* hexagonal CuCaGe [P6̄m2]: r²SCAN average volume of calcium atoms by Bader partitioning 13.6 Å³, average volume of copper atoms by Bader partitioning 19.6 Å³, average volume of germanium atoms by Bader partitioning 26.6 Å³
* hexagonal Cd₃Au [P6₃cm]: r²SCAN average volume of gold atoms by Bader partitioning 23.4 Å³, average volume of cadmium atoms by Bader partitioning 20.0 Å³